First-principles data

transition-state theory on ωB97M-V//r²SCAN+rVV10 with a CCSD(T) cluster correction run on silanol-terminated alpha-cristobalite SiO2 (101) surface, 4.9 OH nm⁻², all single silanols, etch step (*NH)(*O)2SiF + HF(g) → (*O)2SiF2···*NH2 (HF adding across the Si-N back bond; NH in place of one of the site's O neighbours), 1.63 nm² cell (remark: r2SCAN+rVV10 missed its lab check on barriers) finished: log10 of the rate of crossing the barrier in s⁻¹ (from the gas at 1 Torr, per free site, 25 °C) = -10.9, log10 of the rate of crossing the barrier in s⁻¹ (from the gas at 1 Torr, per free site, 250 °C) = -5.2, log10 of the rate of crossing the barrier in s⁻¹ (from the gas at 1 Torr, per free site, 600 °C) = -2.2, log10 of the rate constant of crossing the barrier in s⁻¹ (from the adsorbed state, 25 °C) = -6.7, log10 of the rate constant of crossing the barrier in s⁻¹ (from the adsorbed state, 250 °C) = 1.5, log10 of the rate constant of crossing the barrier in s⁻¹ (from the adsorbed state, 600 °C) = 5.8
transition-state theory on ωB97M-V//r²SCAN+rVV10 with a CCSD(T) cluster correction run on Si(100)-(2×1):H, one H per surface dimer atom, reaction Si-H* + SiMe3Cl → Si-SiMe3* + HCl (ligand exchange on a hydrogen-ended surface), 1.18 nm² cell (remark: not checked against measurements) finished: log10 of the rate of crossing the barrier in s⁻¹ (from the gas at 1 Torr, per free site, 100 °C) = -22.0, log10 of the rate of crossing the barrier in s⁻¹ (from the gas at 1 Torr, per free site, 200 °C) = -17.1, log10 of the rate of crossing the barrier in s⁻¹ (from the gas at 1 Torr, per free site, 300 °C) = -13.9, log10 of the rate of crossing the barrier in s⁻¹ (from the gas at 1 Torr, per free site, 400 °C) = -11.6, log10 of the rate constant of crossing the barrier in s⁻¹ (from the adsorbed state, 100 °C) = -15.2, log10 of the rate constant of crossing the barrier in s⁻¹ (from the adsorbed state, 200 °C) = -9.4
transition-state theory on HSE06-D3(BJ)//r²SCAN+rVV10 run on otherwise hydrogen-terminated Si(001) 2x1 surface, reaction GeH4(g) → GeH3* + H* (dissociative adsorption) at the two atoms of one dimer (bare Ge and bare Ge), 2.36 nm² cell (remark: r2SCAN+rVV10 missed its lab check on barriers) finished: log10 of the rate of crossing the barrier in s⁻¹ (from the gas at 1 Torr, per free site, 400 °C) = 1.5, log10 of the rate of crossing the barrier in s⁻¹ (from the gas at 1 Torr, per free site, 600 °C) = 1.9, log10 of the rate of crossing the barrier in s⁻¹ (from the gas at 1 Torr, per free site, 800 °C) = 2.2, log10 of the rate of crossing the barrier in s⁻¹ (from the gas at 1 Torr, per free site, 1000 °C) = 2.5, log10 of the rate constant of crossing the barrier in s⁻¹ (from the adsorbed state, 400 °C) = 8.0, log10 of the rate constant of crossing the barrier in s⁻¹ (from the adsorbed state, 600 °C) = 9.0